Calculations on the Sc(Ti) defect in anatase TiO2 with r²SCAN yield a closest scandium–oxygen distance, charge state +1 of 2.00 angstrom and a Δr(Sc) from the lattice site, q = +1 of 0.09 angstrom.